With transition-state theory on optB88-vdW//r²SCAN+rVV10, we obtain for the reaction O-H* + HfCp(NMe2)3 → O-Hf(C5H5)(NMe2)2* + HNMe2 (HfCp(NMe2)3 = (cyclopentadienyl)tris(dimethylamido)hafnium) at a full inhibitor layer of (dimethylamino)trimethylsilane (bound by SiMe3(NMe2) + H* → SiC3H9* + C2H7N; 2.8 per nm²) on amorphous SiO2 surface with an OH density of 4.1 nm⁻² (1.45 nm² cell, gas at 10 Pa) (remark: not checked against measurements; from a constrained structure, not a true saddle; one patch of a glass that a learned potential made; the slab has a lower form; with estimated vibrations) an Arrhenius activation energy of the reaction from the adsorbed state at 250 °C of 2.36 eV, a log10 of the forward rate constant from the adsorbed state (s⁻¹) at 250 °C of -12.5 and a decadic logarithm of the reaction probability per incident molecule at 250 °C of -23.7.

With transition-state theory on r²SCAN+rVV10, we obtain for the reaction N-H* + Ru(EtCp)2 → N-Ru(EtCp)* + EtCpH (Ru(EtCp)2 = bis(ethylcyclopentadienyl)ruthenium) at a full inhibitor layer of acetic acid (bound by AcOH + NH2* → C2H3O2* + NH3; 4.3 per nm²) on amorphous Si3N4, surface groups: 4.3 NH2/nm² + 4.3 NH/nm² (1.16 nm² cell, gas at 10 Pa) (remark: not checked against measurements; a spectator ligand has slipped on or left its metal; its edge-sharing tetrahedra may be unusually reactive; one patch of a glass that a learned potential made; the slab has a lower form; with estimated vibrations) an Arrhenius activation energy of the reaction from the adsorbed state at 250 °C of 2.94 eV, a log10 of the prefactor of the reaction from the adsorbed state in s⁻¹ at 250 °C of 12.9, a log10 of the forward rate constant from the adsorbed state (s⁻¹) at 250 °C of -15.4, a lg(k_rev/s⁻¹), T = 250 °C of 6.6 and a decadic logarithm of the reaction probability per incident molecule at 250 °C of -26.5.

Calculations on the reaction Ru(EtCp)2 → C14H17Ru* + H* (by C-H scission; Ru(EtCp)2 = bis(ethylcyclopentadienyl)ruthenium) at a full inhibitor layer of acetylacetone (enol) (bound by Hacac → C5H7O2* + ½ H2; 2.7 per nm²), less one molecule per cell, on W(110) (clean surface) (1.48 nm² cell, gas at 10 Pa) with transition-state theory on r²SCAN+rVV10 (remark: not checked against measurements; a spectator ligand has slipped on or left its metal; with estimated vibrations) yield an Arrhenius activation energy of the reaction from the adsorbed state at 250 °C of 0.54 eV, a log10 of the prefactor of the reaction from the adsorbed state in s⁻¹ at 250 °C of 13.1, a log10 of the forward rate constant from the adsorbed state (s⁻¹) at 250 °C of 7.9, a lg(k_rev/s⁻¹), T = 250 °C of 4.2 and a decadic logarithm of the reaction probability per incident molecule at 250 °C of 0.0.

With transition-state theory on optB88-vdW//r²SCAN+rVV10, we obtain for the reaction HfCp(NMe2)3 → C11H22HfN3* + H* (by C-H scission; HfCp(NMe2)3 = (cyclopentadienyl)tris(dimethylamido)hafnium) at a full inhibitor layer of N,N-dimethylaniline (bound by PhNMe2 → C8H10N* + ½ H2; 1.9 per nm²), less one molecule per cell, on Ru(0001) (clean surface) (1.57 nm² cell, gas at 10 Pa) (remark: not checked against measurements; with estimated vibrations) an Arrhenius activation energy of the reaction from the adsorbed state at 250 °C of 0.09 eV, a log10 of the forward rate constant from the adsorbed state (s⁻¹) at 250 °C of 7.5, a lg(k_rev/s⁻¹), T = 250 °C of 5.8 and a decadic logarithm of the reaction probability per incident molecule at 250 °C of 0.0.

Calculations on the reaction aniline → NHPh* + H* (by N-H scission) on bare Cu(110) (1.08 nm² cell, gas at 10 Pa) with transition-state theory on rev-vdW-DF2//r²SCAN+rVV10 (remark: this method missed its lab check on sticking probabilities) yield an Arrhenius activation energy of the reaction from the adsorbed state at 250 °C of 1.02 eV, a log10 of the forward rate constant from the adsorbed state (s⁻¹) at 250 °C of 3.4, a lg(k_rev/s⁻¹), T = 250 °C of 4.5 and a decadic logarithm of the reaction probability per incident molecule at 250 °C of -3.6.

Calculations on the reaction AlMe3 → C3H8Al* + H* (by C-H scission, on the surface's metal atoms; AlMe3 = trimethylaluminium) on pristine (100) surface of TiN (1.16 nm² cell, gas at 10 Pa) with transition-state theory on optB88-vdW//r²SCAN+rVV10 (remark: r2SCAN+rVV10 missed its lab check on sticking probabilities) yield an Arrhenius activation energy of the reaction from the adsorbed state at 250 °C of 1.75 eV, a log10 of the forward rate constant from the adsorbed state (s⁻¹) at 250 °C of -4.0, a lg(k_rev/s⁻¹), T = 250 °C of 6.6 and a decadic logarithm of the reaction probability per incident molecule at 250 °C of -6.0.

With transition-state theory on rev-vdW-DF2//r²SCAN+rVV10, we obtain for the reaction O-H* + HfCl4 → O-HfCl3* + HCl at a full inhibitor layer of acetic acid (bound by AcOH + OH* → C2H3O2* + H2O; 4.1 per nm²), less one molecule per cell, on amorphous TiO2 surface with an OH density of 4.1 nm⁻² (1.46 nm² cell, gas at 10 Pa) (remark: not checked against measurements; one patch of a glass that a learned potential made; with estimated vibrations) an Arrhenius activation energy of the reaction from the adsorbed state at 250 °C of 0.48 eV, a log10 of the forward rate constant from the adsorbed state (s⁻¹) at 250 °C of 8.5, a lg(k_rev/s⁻¹), T = 250 °C of 11.7, an Arrhenius-form activation energy for release of the gaseous product from the surface at 250 °C of 0.29 eV, a log10 k in s⁻¹ for the product desorption step at 250 °C of 13.0 and a decadic logarithm of the reaction probability per incident molecule at 250 °C of -0.1.

Calculations on the reaction [C2H5O]* + MoO2Cl2 → Cl* + [C2H5O]MoO2Cl at a full inhibitor layer of ethanol (bound by EtOH + OH* → C2H5O* + H2O; 5.4 per nm²), less one molecule per cell, on amorphous Al2O3 with 7.2 OH per nm² (1.11 nm² cell, gas at 10 Pa) with transition-state theory on optB88-vdW//r²SCAN+rVV10 (remark: not checked against measurements; one patch of a glass that a learned potential made; the slab has a lower form; with estimated vibrations) yield an Arrhenius activation energy of the reaction from the adsorbed state at 400 °C of 0.54 eV, a log10 of the forward rate constant from the adsorbed state (s⁻¹) at 400 °C of 9.4, a lg(k_rev/s⁻¹), T = 400 °C of 10.7 and a decadic logarithm of the reaction probability per incident molecule at 400 °C of -1.4.

Calculations on the reaction [C2H5S]* + HfCp(NMe2)3 → NMe2* + [C2H5S]Hf(C5H5)(NMe2)2 (HfCp(NMe2)3 = (cyclopentadienyl)tris(dimethylamido)hafnium) at a full inhibitor layer of ethanethiol (bound by EtSH + OH* → C2H5S* + H2O; 3.3 per nm²), less one molecule per cell, on amorphous HfO2 surface with an OH density of 6.7 nm⁻² (1.19 nm² cell, gas at 10 Pa) with transition-state theory on optB88-vdW//r²SCAN+rVV10 (remark: not checked against measurements; a lower path may exist; from a constrained structure, not a true saddle; one patch of a glass that a learned potential made; the products lie above the transition state; with estimated vibrations) yield an Arrhenius activation energy of the reaction from the adsorbed state at 250 °C of 1.04 eV, a log10 of the forward rate constant from the adsorbed state (s⁻¹) at 250 °C of -2.0, a lg(k_rev/s⁻¹), T = 250 °C of 5.7 and a decadic logarithm of the reaction probability per incident molecule at 250 °C of -7.7.

Calculations on the reaction HfCl4 → HfCl3* + Cl* at a full inhibitor layer of bis(dimethylamino)dimethylsilane (bound by SiMe2(NMe2)2 → SiC4H12N* + C2H6N*; 1.3 per nm²) on bare C54-TiSi2(001) slab (1.57 nm² cell, gas at 10 Pa) with transition-state theory on rev-vdW-DF2//r²SCAN+rVV10 (remark: not checked against measurements; from a constrained structure, not a true saddle; other bonds change too; the rate leaves out the wait in a deeper state, so may be far too fast; the slab has a lower form; the top may be a constrained point on the way into the layer; with estimated vibrations) yield an Arrhenius activation energy of the reaction from the adsorbed state at 250 °C of 0.20 eV, a log10 of the forward rate constant from the adsorbed state (s⁻¹) at 250 °C of 11.6, a lg(k_rev/s⁻¹), T = 250 °C of -12.9 and a decadic logarithm of the reaction probability per incident molecule at 250 °C of -4.1.